crystal, symmetry, system, theory, remark, result
alpha-Al2O3, R-3c, "Ca on Al's site next to Si on Al's site, charge +2, spin 1, about C1 symmetry, nucleus: O with 4 Al at 1.88 to 2.15 Å and 1 O at 2.13 Å, 7.14 Å from the atom with the most spin", HSE, -, isotropic ¹⁷O HFCC -29.2 MHz; anisotropic ¹⁷O hyperfine coupling constant b (A∥ = a + 2b) -40.3 MHz; ¹⁷O quadrupole coupling constant -8.44 MHz; asymmetry parameter η 0.39; spin-up minus spin-down electron count in the atom's Voronoi cell 0.489 electrons; site-projected net spin of s character (PAW sphere) 0.011 electrons
reaction SiCl4* → SiCl3* + Cl* on Si-terminated C54-TiSi2(111) precovered with 3.3 (Cp) per nm², -, 1.82 nm² cell, harmonic transition-state theory on RPBE//rev-vdW-DF2, "may be too fast, as any rise to the separated fragments isn't counted; the reactant is unbound in this method, so this means little", log10 of the forward rate constant in s⁻¹ at 200 °C -6.8; log10 of the forward rate constant in s⁻¹ at 300 °C -3.3; log10 of the forward rate constant in s⁻¹ at 400 °C -0.8
bare wurtzite ZnO(10-10), -, "C atom (in CH3; bonded to 3 H, and to Zn of the surface) of the adsorbed product of the step InMe3 → InMe2* + Me*, coverage 0.75 per nm²", r2SCAN ΔSCF on r2SCAN+rVV10 geometries, "its lab check passed, but had no case like this; the product may have lower forms", "E_B(C 1s) (adsorbate-free surface E_vac = 0, calibrated to one experimental line) 287.86 eV"
pristine Si₀.₅Ge₀.₅(100) with buckled dimers in a p(2×2) arrangement, -, "surface Si atom (bonded to Si and Ge, and to 2 O of the adsorbate; 0.4 Å below the adsorbate-free surface's top heavy atom) beside reacted H2O2 (split into OH (on Ge and Si) and OH (on Si)), coverage 0.82 per nm²", r2SCAN on r2SCAN+rVV10 geometries, one random arrangement of the alloy; other products may be lower, "Bader atomic charge q(Si) in the electronic ground state 1.51 e; net Bader charge of the core-ionized silicon atom, core-hole charge included 1.02 e"
beta-Si₃N₄, -, "Si-site Hf adjacent to Si-site C, in its lowest form at each charge", DD-r2SCAN, its two charges lie on unlike sites or axes; not checked against measurements, "trap level E_t − E_v (+1/0) 1.28 eV; pressure coefficient of the energy separation from the VBM up to the (+1/0) level -11 meV/GPa; pressure dependence of the (+1/0) level depth below E_C, d(E_C − E_T)/dP 26 meV/GPa"
amorphous In-Ga-Zn-O (In:Ga:Zn = 1:4:1), -, "O atom (neighbours Ga at 1.84 Å (which has 4 O), Ga at 1.84 Å (4 O), Zn at 1.96 Å (5 O)), defect-free, quenched sample 6, rearranged to a lower form, 1 eV broadening, energy scale calibrated to ZnO's measured peak", r2SCAN with half a core hole, such values missed their lab check; a learned potential made the glass, onset energy of the oxygen K-edge NEXAFS spectrum at the 0.25 Mb level 533.00 eV; intensity-weighted mean energy of the O K-edge absorption (528–548 eV) 539.25 eV; energy position of peak 1 of 3 in the O K-edge X-ray absorption near-edge structure 535.6 eV; energy of the 2nd of 3 peaks in the O K-edge XANES 537.3 eV; position of the 3rd of 3 oxygen K-edge X-ray absorption peaks 545.5 eV
perovskite BaTiO₃ with 1 Ba replaced by Na and 1 O by F in a supercell of 8 formula units, -, "lowest arrangement found, stress-free, space group P1, pseudocubic axes a ≤ b ≤ c", r2SCAN+rVV10, "this method missed its lab check; functionals give different space groups; the cell is polar, so this may be a frozen ferroelectric's response; its force constants are noisier than usual", "a-axis soft-mode frequency 55 cm⁻¹; soft-mode frequency along the b axis 244 cm⁻¹; soft-mode frequency along the c axis 315 cm⁻¹; soft-mode fraction of the ionic dielectric tensor component ε_ion,aa 0.75; soft-mode fraction of the ionic dielectric constant along b 0.34; Δε_soft/ε_ion along c 0.19"
amorphous In-Ga-Zn-O (In:Ga:Zn = 5:1:6), -, "Zn atom (bonded to 5 O; to 4 O without the defect; 3.80 Å from the defect) at an O vacancy with one H 2.5 Å away (charge -1; as H on metal; the missing O was bonded to 2 In and 2 Zn; the metals nearest to the vacant site are In at 1.6 Å, In at 1.9 Å, In at 2.5 Å, Zn at 2.5 Å and Zn at 2.8 Å)", r²SCAN, "not checked against measurements; a learned potential made the glass; it may ionize in a larger cell; metals trap two of the electrons, and in HSE06 such forms are almost never as stable as charge +1; includes a lasting rearrangement of the glass; without the cell's charged background, about 0.2 eV higher per unit of positive charge; with the core hole its sign may differ", initial-state ΔBE(Zn 1s) vs. the Zn mean in the defect-free film -0.21 eV; defect-induced initial-state shift in the Zn 1s binding energy of the same atom -0.13 eV
Mo2C, Pbcn, "Ir on C's site, rich limits set by the pure elements or spontaneous vacancies, ignoring other compounds", RPBE on r2SCAN geometries, not checked against measurements, "solution energy of Ir under Mo-rich conditions, relative to bulk Ir 4.38 eV; solution energy of Ir under C-rich conditions, relative to bulk Ir 4.93 eV"
monoclinic ZrO₂, P2₁/c, "Zr-site Sc, charge 0, spin 1/2, about C1 symmetry, nucleus: Zr with 7 O at 2.04 to 2.24 Å, 2.17 Å from the atom with the most spin", r2SCAN on HSE06 geometries, "a lower, rearranged state exists; the isotropic part lacks core polarization; in a test radical the isotropic part was over 25% off the all-electron value", ⁹¹Zr anisotropic hyperfine coupling constant b (A∥ = a + 2b) 0.52 MHz
perovskite SrHfO₃ with 1 Sr replaced by Na and 1 O by F in a supercell of 8 formula units, -, "lowest arrangement found, stress-free, space group Pm", r2SCAN+rVV10, not checked against measurements, relative contribution of O orbitals to the VB edge 0.94; fractional contribution of hafnium to the conduction band edge 0.83; fractional contribution of strontium to the conduction band edge 0.11; fractional contribution of oxygen to the conduction band edge 0.06
alpha-cristobalite SiO₂ (101) surface carrying 4.9 × 10¹⁴ single silanols/cm², -, "band of the O-H stretch of weakly hydrogen-bonded OH bonded to Si (one mode per cell) at the reacting site after the step O-HfCl3* + MeNH2 → O-HfCl2(NHMe)* + HCl (earlier: HfCl4 binds at O-H and loses Cl as HCl), 1.6 nm² cell", GGA-PBEsol, such values missed their lab check in r2SCAN+rVV10; another conformer than in r2SCAN+rVV10; the product may have lower forms, harmonic frequency 3698 cm⁻¹
gaseous SiH2Ph, -, name: dihydrido(phenyl)silicon, G0W0@ωB97X-D3(BJ)//ωB97X-D3(BJ), not checked against measurements, "negative of the energy of occupied level 1 relative to vacuum, counted from the highest, degenerate levels grouped 7.8 eV; negative of the energy of occupied level 2 relative to vacuum, counted from the highest, degenerate levels grouped 9.4 eV; negative of the energy of occupied level 3 relative to vacuum, counted from the highest, degenerate levels grouped 9.9 eV; negative of the energy of occupied level 4 relative to vacuum, counted from the highest, degenerate levels grouped 11.4 eV; negative of the energy of occupied level 5 relative to vacuum, counted from the highest, degenerate levels grouped 12.3 eV; negative of the energy of occupied level 6 relative to vacuum, counted from the highest, degenerate levels grouped 12.4 eV"
GaN, -, "Ta interstitial, net spin 1 μB at charge +2 and 0 μB at charge +1, in a metastable form at charge +1", HISS, "the same atoms are lower as another defect; a lower electronic state was found; such barriers missed their lab check, and real ones can be far lower", Marcus barrier for conduction-band electron capture by the +2 charge state 0.04 eV
pre-reaction adduct of WO₂Cl₂ and HN(CH₃)₂ on the gas-phase protolysis path yielding WO₂(N(CH₃)₂)Cl + HCl, -, singlet, PBE0-D3(BJ)//ωB97X-D3(BJ), not checked against measurements, "H(298 K) − ΣH(free reactants, 298 K) -103.0 kJ/mol"
elementary step Si₂Cl₆* → SiCl₂SiCl₃* + Cl* on NiSi(111) (Ni/Si termination) precovered with 5.2 Cl nm⁻², -, 1.16 nm² cell, harmonic transition-state theory on RPBE//rev-vdW-DF2, "the barrier may be too high, as the path starts above the reactants' lowest state; the layer rearranges into a higher form than its reference, and a lower one may exist; the search may have missed a lower arrangement of the layer; may be too fast, as any rise to the separated fragments isn't counted; the reactant is unbound in this method, so this means little", log10 of the forward rate constant in s⁻¹ at 200 °C -15.4; log10 of the forward rate constant in s⁻¹ at 300 °C -10.6; log10 of the forward rate constant in s⁻¹ at 400 °C -7.3
bulk CdTe (F-43m) in which 1.56% of the cadmium sites are occupied by aluminum (impurity density 2.3×10²⁰ cm⁻³), -, "periodic array of neutral dopants, at the undoped r2SCAN+rVV10 lattice, no spin-orbit coupling", TASK on r2SCAN geometries, the same calculation in HSE06 missed its lab check, "Burstein–Moss shift ΔE_BM (undoped host, rigid bands, same electron concentration) 0.731 eV; rigid-band electron optical effective mass of the undoped host at equal carrier density 0.298 m_0; unscreened Drude plasma frequency of the pure host with equivalent rigid-band electron doping 1.02 eV"
Si on C's site near the interface of nitrided SiO2 on the polar faces of 4H-SiC, -, "0.4 Å into the 4H-SiC from interface 2, the C face, (000-1), of 4H-SiC against nitrided SiO2, at a site bonded to 1 O + 3 Si", HSE, one site in one model, "total spin magnetic moment (q = 0) 0.00 Bohr magnetons; nearest-neighbor distance of the Si atom, to O, charge state 0 1.610 Å; IAO charge on the silicon atom (q = 0) 0.45 e"
amorphous-phase Hf₂Si₂O₅N₂, -, "reaction Hf-O + NH3 → Hf-NH2 + H-O of one molecule with one Hf-O bond, at one 2.24 Å bond picked for a low transition state, with the attacked Hf bonded to 6 O, and the leaving O to 1 Si and 2 Hf at angles of 98° and 142° to the bond", transition-state theory on r2SCAN+rVV10, "not checked against measurements; a learned potential made the glass; other bonds change too; the search is unsure in glasses with a metal; includes the molecule's move from another atom, where it may react more easily; no tunnelling or back reaction", "lg k at 400 °C (rate constant k in s⁻¹, reactant molecule already beside the bond) 11.5; lg k at 900 °C (rate constant k in s⁻¹, reactant molecule already beside the bond) 12.2"
pristine (101̄0) face of AlN, -, "ordered monolayer of C6H6O (R-OH → RO* + H*, R = phenyl, H* on a surface anion), 4.32 molecules per nm², 2 per cell", optB88-vdW on rev-vdW-DF2 geometries, this kind of calculation missed its lab check; such changes were mostly too negative, "work function shift ΔΦ on coating (vacuum-level step, excluding band bending) -0.42 eV"
"HfO₂ (monoclinic, P21/c) with an Se anion-site fraction of 3.12%", -, "stress-free, Hf32O62Se2 cell", GGA-PBEsol, not checked against measurements, mean high-frequency relative permittivity 5.29
Al₂O₃ film on a cation-terminated (001) In₀.₅Ga₀.₅As substrate, -, In atom (bonded to 2 O at 2.15 to 2.21 Å and 2 As at 2.58 to 2.61 Å; 3.1 Å from the defect's centre; 0.6 Å into the In0.5Ga0.5As from the interface) at an O vacancy (charge +2; at the interface) in a stack, HSE06 ΔSCF, atoms' shifts narrowly missed their lab check; one small model of the interface; the alloy is an ordered stand-in, In 3d XPS chemical shift relative to the average binding energy inside defect-free In₀.₅Ga₀.₅As 1.05 eV
reaction CO₂* → CO* + O* on Ir(211) precovered with 7.3 CO per nm², -, 1.09 nm² cell, RPBE//rev-vdW-DF2, "the layer has a lower arrangement that the search missed; the barrier may be too high, as the path starts above the reactants' lowest state; counts from the reactant's rearranged layer", "TS energy vs. gas-phase reactant 1.62 eV; E_TS(covered) − E_TS(clean), both relative to the gas phase 1.14 eV"
H_i at the Si₃N₄/Al₀.₂₅Ga₀.₇₅N interface for both polarities of Al₀.₂₅Ga₀.₇₅N, -, "0.1 Å into the amorphous Si3N4 from interface 2, the N face, (000-1), of Al0.25Ga0.75N against Si3N4, bonded to 1 N at charge +1, bonded to 1 Si at charge -1", HSE, one site in one model, "total spin magnetic moment (q = +1) 0.00 Bohr magnetons; nearest-neighbor distance of the H atom, to N, charge state +1 1.021 Å; IAO charge on the hydrogen atom (q = +1) 0.30 e"
gas-phase reaction Ta(CH₃O)₃(NH₂)₂ + NH₃ → Ta(CH₃O)₂(NH₂)₃ + CH₃OH, -, -, ωB97M-V//ωB97X-D3(BJ), this method missed its lab check on activation energies; the saddle lies below the separated products, activation enthalpy at 298 K relative to the separated reactants on the singlet surface 34.4 kJ/mol
amorphous InGaO_x (In/Ga = 2/1), -, "In atom (with a share of the trapped electrons; neighbours O at 2.19, 2.19, 2.20 and 2.23 Å; nearest metal In at 2.77 Å; 4.04 Å from the defect) at interstitial H (charge -1; as a hydroxyl; nearest metals Ga at 2.4 Å, In at 2.7 Å, In at 2.8 Å, Ga at 2.8 Å and In at 3.0 Å)", LAK on r2SCAN geometries, "such values missed their lab check, which had only other elements; a learned potential made the glass; it may ionize in a larger cell; metals trap two of the electrons, and in HSE06 such forms are almost never as stable as charge +1", ¹¹⁵In NQCC (C_Q) 189 MHz; electric field gradient asymmetry parameter 0.77
a single Ti adatom on graphene under 3% of biaxial tension, -, -, r2SCAN+rVV10, -, minimum adatom–C distance at the TS of the lowest-barrier hop 2.21 Å; vertical distance above the clean surface's outermost atom at the saddle of the minimum-barrier hop 2.12 Å; net atomic charge from Bader analysis at the saddle of the easiest hop 0.72 e; adatom spin moment magnitude (Hirshfeld) at the lowest-barrier hopping saddle point 2.85 Bohr magnetons
RhCl(CO)₂ on H-precovered Rh(211) (11.2 H/nm²), -, 1.07 nm² cell, r2SCAN+rVV10//rev-vdW-DF2, the same calculation in rev-vdW-DF2 missed its lab check on clean surfaces; the slab's lower magnetic state isn't used, "surface binding energy of the adsorbate, E_b (negative if bound) -4.23 eV"
Ti, P6₃/mmc, "free-standing [0001] nanowire (d = 0.58 nm), 7 atoms per repeat, 300 K, current along the wire", PBEsol on rescaled r2SCAN geometries, not checked against measurements; partly reconstructed from the ideal cut; a lower magnetic state may have been missed, conductance in the ballistic limit 1.84 G₀; ballistic conductance per unit area 0.557 ×10¹⁵ S/m²; Sharvin conductance per unit area relative to the bulk value 0.754; conductivity normalised by its bulk value at the same constant τ 0.466; G↑/(G↑ + G↓) in the ballistic limit (↑ = majority spin) 53 %
gas-phase ligand exchange between GaH₂(CH₃) and AlH₃ to form GaH₃ and AlH₂(CH₃), -, -, ωB97X-D3(BJ), -, "entropy of activation at 298 K with respect to the free reactants (singlet channel, 1 bar standard state) -153.9 J/(mol K); ZPE correction to the singlet barrier height measured from the isolated reactants 13.8 kJ/mol"
the aqueous cleavage of the Si-Si bond of Si(SiH3)(OH)2-SiH3 (a cluster model of silicon) by water, -, "no further explicit waters, etchant at 1 mol/L, direct path with no adduct", ωB97M-V/SMD//B3LYP-D4, this method missed its lab check, "G_rel of the reactant complex (RC) at 25 °C, with the infinitely separated reactants set to zero 5.9 kJ/mol; relative free energy of the transition state with respect to the separated reactants, Si-O forms, Si-Si breaks and H transfers, 25 °C 134.9 kJ/mol; ΔG_PC relative to isolated reactants (T = 25 °C) -101.2 kJ/mol"
the reaction CHNH2* → CNH2* + H* on Al-terminated NiAl(100), -, -, r2SCAN+rVV10//rev-vdW-DF2, the same calculation in rev-vdW-DF2 missed its lab check, "forward barrier E_a,fwd, referenced to the adsorbed reactant 1.49 eV"